Computed values

crystal	symmetry	case	theory	remark	result
Ga substituting for As near the interface of Al2O3 on In0.5Ga0.5As(110)	-	0.7 Å into the In0.5Ga0.5As from interface 1, the upper (110) face of In0.5Ga0.5As against Al2O3, at a site bonded to 1 Al + 2 Ga + 1 In	HSE06	one site in one model; shallow levels aren't counted; includes a wider rearrangement of the stack	q(EF = E_VBM), In0.5Ga0.5As 1 e; stable charge state for the Fermi level at the In0.5Ga0.5As conduction band minimum 0.00 e
TaN	P-62m	Sc diffusion via vacancies, on Ta's site, paired with a vacancy of Ta	RPBE on r²SCAN geometries	the same calculation in r2SCAN missed its lab check; may not be converged with the cell's size	diffusion activation energy at constant vacancy concentration 3.99 eV
Cl on O's site in amorphous Ga-Zn oxide (Ga:Zn = 2:1)	-	at an O site originally bonded to Ga at 1.82 Å, Ga at 1.84 Å, Zn at 1.95 Å	DD-PBE0	a learned potential made the glass; not checked against measurements; one site in one model	Fermi level, counted upwards from the conduction band minimum, at which the ion takes two electrons and parts into a neutral O vacancy and a distant ion (charge +1) -0.55 eV
amorphous Ga-Zn oxide (Ga:Zn = 1:2)	-	O atom (bonded to 3 Ga; 2.61 Å from the defect) at an O vacancy holding one H (charge -1; as H on metal; the missing O was bonded to 1 Ga and 2 Zn; nearest metals Zn at 1.5 Å, Ga at 1.6 Å, Zn at 1.9 Å, Ga at 3.2 Å and Zn at 3.2 Å)	r2SCAN	not checked against measurements; a learned potential made the glass; metals trap two of the electrons, and in HSE06 such forms are almost never as stable as charge +1; without the cell's charged background, about 0.2 eV higher per unit of positive charge; with the core hole its sign may differ	initial-state ΔBE(O 1s) vs. the O mean in the defect-free film 0.17 eV; ΔEB(O 1s, initial state) with respect to the same site in the defect-free cell -0.17 eV
short-circuited TiN(111)/Pca2_1-Hf0.5Zr0.5O2(001)/TiN(111) heterostructure with each electrode terminated by its Ti plane	-	8 cation planes thick, ordered alloy, rock-salt TiN strained to fit the film, abrupt single-domain model, polarization counted from cubic fluorite, with Ta in place of the metal of the electrode's first plane at its top interface, polarized toward the top interface	HSE06 band edges on the r²SCAN+rVV10 line-up	this method missed its lab check	electron Schottky barrier height with polarization pointing away from the interface 1.38 eV; electron SBH at the interface on the head side of the polarization vector 1.75 eV; Schottky barrier for holes ΦBp (P away from the contact) 4.40 eV; p-type SBH (polarization into the interface) 4.02 eV
2nd intermediate of water cleaving the Si–N bond of Si(NHSiH3)(NH2)2–NH2 (cluster model, silicon nitride) in aqueous solution	-	3 further explicit waters, in pure water, associative path; at this point: adduct	B3LYP-D4/C-PCM	-	new bond–leaving group bond angle 176 °
α-cristobalite SiO2(101) with 4.9 Si-H per nm² and adsorbed OH	-	coverage 0.61 per nm², intact	r²SCAN+rVV10	at best metastable, as a reacted form is lower in r2SCAN+rVV10	closest nonbonded H···H contact between adsorbate and surface 1.99 Å; largest O-H bond length change, adsorbed minus free molecule 0.001 Å
GaN(0001) with 0.75 ML OH and 0.25 ML H2O together capping every top Ga atom	-	F atom (in F6Mo; bonded to Mo; accepting an H bond from O; one of 4 alike) of reacted MoF6 (turned into F6MoO (with O from the slab, on Ga)), coverage 0.95 per nm²	r²SCAN ΔSCF on r²SCAN+rVV10 geometries	its lab check passed, but had no case like this; the slab has an unscreened polarization field; the surface is metastable, as it has a lower form; the slab's own field lowers the top's lines by roughly 0.2 eV against the substrate's; other products may be lower	F 1s BE (vs. E_vac of the adsorbate-free surface, one-point calibration to experiment) 689.86 eV